First-principles data

At the transition-state theory with Eckart tunneling on CCSD(T)//ωB97X-D3(BJ) level, the bimolecular oxidative-addition reaction between Ru(CO)3(g) and GeH4(g) producing RuH(GeH3)(CO)3(g) (remark: the same calculation in ωB97M-V missed its lab check on rates; in ωB97M-V at 300 °C it's limited by collisions, so only an upper bound; overstated, as the saddle lies below the reactants; may be far slower at low pressure; its basis overbinds saddles with such heavy atoms, so the barrier is probably too low) shows a log₁₀ of the second-order rate constant (cm³ molecule⁻¹ s⁻¹) in the infinite-pressure limit at 100 °C of -9.5, a log₁₀ of the second-order rate constant (cm³ molecule⁻¹ s⁻¹) in the infinite-pressure limit at 200 °C of -9.5, a log₁₀ of the second-order rate constant (cm³ molecule⁻¹ s⁻¹) in the infinite-pressure limit at 300 °C of -9.4 and a log₁₀ of the second-order rate constant (cm³ molecule⁻¹ s⁻¹) in the infinite-pressure limit at 400 °C of -9.4.
At the HSE06 hybrid DFT level, the (F(N)–Al(Ga)) defect complex in α-gallium nitride (charge +1, spin 1/2, about Cs symmetry, nucleus: Al with 1 F at 1.81 Å and 3 N at 1.85 to 1.86 Å, part of the defect, 3.56 Å from the atom with the most spin) (remark: this charge is never the stable one; the isotropic part lacks core polarization) shows an isotropic hyperfine parameter a for ²⁷Al of 1.42 MHz and a ²⁷Al dipolar hyperfine coupling b (A_∥ = a_iso + 2b) of 1.47 MHz.
At the TASK level, an O vacancy with added NH near the interface of amorphous SiO2 on amorphous InGaZnO4 (model 2) (1.3 Å into the amorphous InGaZnO4 from interface 2) (remark: one site in one model; shallow levels aren't counted; the passivant doesn't stay bonded at the defect; the defect moves or rebonds away from this site; includes a wider rearrangement of the stack; a more oxidized form may be more stable) shows a thermodynamically stable charge state with E_F at the valence band maximum of amorphous InGaZnO4 of 6 e.
According to r2SCAN+rVV10, the band of the bend of OH bonded to La and Si (mixed with the Si-O stretch of OH bonded to La and Si; the 2nd highest in wavenumber of 3 such; one mode per cell) at the reacting site after the step La-O-H* + HfCl4 → La-O-HfCl3* + HCl (earlier: LaCp3 binds at O-H and loses Cp as CpH, then H2O replaces the grafted group's Cp with OH, releasing CpH (twice)) on α-cristobalite SiO2(101) with 4.9 single silanols per nm² (1.6 nm² cell) (remark: the product may have lower forms) has a portion of the band attributable to the stated motion of 54 %.
According to HSE06 on r2SCAN geometries, an O atom (bonded to 2 In and 2 Zn; 2.68 Å from the defect) at interstitial H (charge +1; as a hydroxyl; nearest metals Zn at 2.5 Å, Zn at 2.5 Å, In at 2.6 Å, In at 2.7 Å and In at 2.8 Å) in amorphous In-Ga-Zn oxide (In:Ga:Zn = 1:3:2) (remark: such values missed their lab check; a learned potential made the glass) has an oxygen-17 quadrupolar coupling C_Q of -1.37 MHz.
According to HSE06 hybrid DFT, near-interface oxygen vacancy in a-La2O3/a-HfO2 (z = 0.5 Å into a-La2O3 (z = 0 at interface 1), bonding neighbors: 1 Hf, 3 La) (remark: one site in one model; a lower structure may be missing; this method missed its lab check; includes rebonding) has a vertical transition level relative to the a-La2O3 valence band maximum, q = +2 → +1 of 4.62 eV, an energy gained by relaxing the defect in charge state +1 from the geometry of charge state +2 of 1.28 eV, a vertical transition level relative to the a-La2O3 valence band maximum, q = +1 → +2 of 2.02 eV, an energy gained by relaxing the defect in charge state +2 from the geometry of charge state +1 of 1.32 eV and a ΔQ (+2/+1) of 7.1 amu^½ Å.
According to r2SCAN meta-GGA, an O atom (bonded to 3 Ga; to 2 Ga without the defect; 3.86 Å from the defect) at interstitial H (charge -1; as a hydroxyl; nearest metals Ga at 2.3 Å, Ga at 2.7 Å, Ga at 2.7 Å, Ga at 2.7 Å and In at 2.8 Å) in amorphous In-Ga-O with In:Ga = 1:5 (remark: not checked against measurements; a learned potential made the glass; metals trap two of the electrons, and in HSE06 such forms are almost never as stable as charge +1; includes a lasting rearrangement of the glass; without the cell's charged background, about 0.2 eV higher per unit of positive charge; with the core hole its sign may differ) has an initial-state O 1s binding energy relative to the average for oxygen in the defect-free film of 0.03 eV and an initial-state ΔBE(O 1s) vs. the same atom without the defect of 0.43 eV.
At the r2SCAN meta-GGA level, Mo(Al) in sapphire (alumina) (N↑ − N↓ equivalent to 3 μB at q = 0 and 2 μB at q = -1) (remark: such energies were too low in their lab check) shows a vertical transition energy for radiative electron capture, initial charge state 0 of 0.08 eV, a vertical photoionization energy for electron emission from charge state -1 of 2.42 eV, a vertical PL energy, valence band hole captured by the defect at q = -1 of 4.73 eV and a vertical absorption energy for exciting a valence band electron to the defect at charge 0 of 7.07 eV.
According to LAK ΔSCF on r2SCAN geometries, a Zn atom (neighbours O at 1.91, 1.93, 2.00 and 2.02 Å; nearest metal Zn at 2.78 Å) in amorphous Ga-Zn-O with Ga:Zn = 1:5 (quenched, defect-free, sample ID 5) (remark: not checked against measurements; a learned potential made the glass) has a Zn 2p XPS binding energy shift vs. the mean over Zn atoms in the defect-free film of -0.22 eV.
At the r2SCAN meta-GGA level, interstitial K at the full screw dislocation core in cubic silicon in Fd-3m (Burgers vector 1/2⟨110⟩, line along ⟨110⟩, core structure: glide set, reconstructed with a double period, one defect per 15.4 Å of line) (remark: not checked against measurements) shows a (+1/-1) transition level above the bulk valence band maximum for the defect in bulk material of 0.56 eV.
At the transition-state theory on r2SCAN+rVV10 level, the etch step (*N)2(*NH)SiH + H2O(g) → (*N)(*NH)SiH(OH) + *NH (H2O breaking the Si-N back bond (to *N)) on Si-H/NH-terminated β-Si3N4(0001) at 6.0 and 6.0 nm⁻² respectively (in-plane cell area of 1.50 nm²) (remark: this method missed its lab check on barriers) shows a log10 of the reaction rate per free site in s⁻¹ from the gas phase at 1 Torr and 25 °C of -15.7, a log10 of the reaction rate per free site in s⁻¹ from the gas phase at 1 Torr and 250 °C of -8.2, a log10 of the reaction rate per free site in s⁻¹ from the gas phase at 1 Torr and 600 °C of -4.1, a base-10 logarithm of the first-order rate constant in s⁻¹ for reaction of the adsorbed reactant at 25 °C of -11.6, a base-10 logarithm of the first-order rate constant in s⁻¹ for reaction of the adsorbed reactant at 250 °C of -1.6 and a base-10 logarithm of the first-order rate constant in s⁻¹ for reaction of the adsorbed reactant at 600 °C of 3.7.
According to G0W0@ωB97X-D3(BJ)//ωB97X-D3(BJ), gaseous Ir(CO)(PF3) (name: carbonyl(trifluorophosphine)iridium) (remark: not checked against measurements) has an IE of occupied level 13, numbered from the top with degenerate levels merged of 19.0 eV, an IE of occupied level 14, numbered from the top with degenerate levels merged of 19.6 eV, an IE of occupied level 15, numbered from the top with degenerate levels merged of 19.8 eV, an IE of occupied level 16, numbered from the top with degenerate levels merged of 22.9 eV, an IE of occupied level 17, numbered from the top with degenerate levels merged of 35.5 eV and an IE of occupied level 18, numbered from the top with degenerate levels merged of 38.6 eV.